Calculated properties

[r2SCAN+rVV10] TiN(001) on top of LaScO3(001) (orthorhombic perovskite type): spacing = 2.07 Å
[r2SCAN+rVV10] Ir(111) on top of Ru-terminated RuSi(111) (caesium chloride type): spacing = 2.09 Å
[r2SCAN+rVV10] Fe(110) on top of Y2SiO5(001) (X2 oxyorthosilicate type): spacing = 1.56 Å
[r2SCAN+rVV10] Rh(111) on top of LiGaO2(010) (β-NaFeO2 type): spacing = 1.86 Å
[r2SCAN+rVV10] Sb(0001) on top of C(001) (diamond structure): spacing = 1.76 Å
[r2SCAN+rVV10] Pd(001) on HfSiO4(100) (zircon structure): spacing = 1.80 Å
[r2SCAN+rVV10] Ir(111) on top of TaN(10−10) (tungsten carbide structure): spacing = 1.97 Å
[r2SCAN+rVV10] Rh(001) on top of LaAlO3(10−14) (rhombohedral perovskite type): spacing = 1.75 Å
[r2SCAN+rVV10] Cu(111) on top of GaN(10−10) (wurtzite type): spacing = 2.06 Å
[r2SCAN+rVV10] Cu(001) on MgO(110) (rock salt structure): spacing = 2.16 Å
[r2SCAN+rVV10] NiAl(110) on CaTiO3(100) (orthorhombic perovskite structure): spacing = 1.97 Å
[r2SCAN+rVV10] V(110) on top of ZrO2(210) (polar orthorhombic hafnia structure): spacing = 1.32 Å
[r2SCAN+rVV10] Au(001) on top of Ti2N(111) (anti-rutile type): spacing = 2.11 Å
[r2SCAN+rVV10] Au(111) on top of ZnGa2O4(001) (spinel type): spacing = 1.98 Å
[r2SCAN+rVV10] Pd(111) on Ni2Si(210) (Co2Si structure): spacing = 1.64 Å
[r2SCAN+rVV10] Ru(0001) on top of Pb-terminated PbTiO3(100) (tetragonal perovskite type): spacing = 2.26 Å
[r2SCAN+rVV10] Na(110) on top of LaAlO3(10−14) (rhombohedral perovskite type): spacing = 1.72 Å
[r2SCAN+rVV10] Ru(0001) on top of Bi2O3(010) (bismite type): spacing = 1.45 Å
[r2SCAN+rVV10] V(110) on top of Sc2O3(110) (bixbyite type): spacing = 1.66 Å
[r2SCAN+rVV10] Ir(001) on BiOCl(001) (matlockite structure): spacing = 2.27 Å
[r2SCAN+rVV10] Tl(0001) on top of ZnWO4(010) (wolframite type): spacing = 2.61 Å
[r2SCAN+rVV10] CuPd(110) on top of N-terminated Ta2N(−12−11) (ε-Fe2N type): spacing = 1.43 Å
[r2SCAN+rVV10] Ta(110) on top of K-terminated KMgF3(001) (cubic perovskite type): spacing = 2.53 Å
[r2SCAN+rVV10] Au(111) on MgSiN2(100) (β-NaFeO2 structure): spacing = 2.29 Å
[r2SCAN+rVV10] Rh(001) on top of TiO2(001) (anatase structure): spacing = 1.71 Å
[r2SCAN+rVV10] Cd(0001) on Sr-ended SrHfO3(101) (orthorhombic perovskite structure): spacing = 2.86 Å
[r2SCAN+rVV10] Pt(111) on top of Mg2SiO4(100) (olivine type): spacing = 2.15 Å
[r2SCAN+rVV10] Ag(111) on top of C(0001) (graphite structure): spacing = 3.28 Å
[r2SCAN+rVV10] TiN(001) on SiC(10−10) (4H structure): spacing = 1.81 Å
[r2SCAN+rVV10] Ir(001) on top of GeO2(101) (rutile structure): spacing = 1.67 Å
[r2SCAN+rVV10] Ir(001) on Ta3N5(110) (pseudobrookite structure): spacing = 1.62 Å
[r2SCAN+rVV10] Al3Sc(111) on SiC(110) (zinc blende structure): spacing = 1.98 Å